{"formula": "PtNiMo₂Ti₈", "sg": "I4/mmm", "case": "+1.5% biaxial strain in the (100) plane", "xc": "DFT-PBEsol", "volume [Å³ per atom]": 15.5}
{"formula": "TaIrRhIn", "sg": "I-4m2", "xc": "MACE-MPA-0 (machine-learned potential)", "ΔEf [eV/atom]": -0.44}
{"formula": "Al₃GaAs₂PSb", "sg": "Pm", "xc": "hybrid DFT (HSE06)", "computed bandgap energy [eV]": 0.95}
{"formula": "Na3TeF", "sg": "Pm-3m", "case": "+3.6% uniaxial strain along [111]", "xc": "DFT-PBEsol", "total energy per atom referenced to zero strain [meV/atom]": 4.034, "uniaxial stress (tension positive) [GPa]": 1.741}
{"formula": "Au₄CsRbP₂", "sg": "I4̄m2", "xc": "DFT-PBEsol", "remark": "doubtful", "εs": 16.5}
{"formula": "HfSiGe₂O₈", "sg": "Cmmm", "xc": "hybrid DFT (HSE06)", "computed minimum direct band gap [eV]": 4.293}
{"formula": "Au₃Pt₂", "sg": "R3̄m", "case": "+2% biaxial strain in the (0001) plane, other dimensions held", "xc": "DFT (r2SCAN)", "avg. NN distance rNN [Å]": 2.881, "distance from gold to the closest atom in its first coordination shell [Å]": 2.878, "maximum first-shell Au–neighbour separation r_max [Å]": 2.951}
{"formula": "CuIrMo₂", "sg": "Fmmm", "xc": "HISS", "volume [Å³ per atom]": 13.9}
{"formula": "ZnCuTi₄", "sg": "P4/mmm", "xc": "DFT-PBEsol", "ρ(300 K) [micro-ohm cm]": 65.8}
{"formula": "InSc₂Se", "sg": "R3̄m", "xc": "DFT (LDA)", "N(E) within ~0.2 eV of EF [states/eV per atom]": 0.583, "mean magnitude of the group velocity on the Fermi surface [10⁵ m/s]": 3.661}
{"formula": "IrV₂C", "sg": "R3m", "xc": "r2SCAN-L", "computed bandgap energy [eV]": 0.00}
{"formula": "SnPbCl4", "sg": "P-1", "xc": "mBJ", "electron band mass [m0]": 0.83}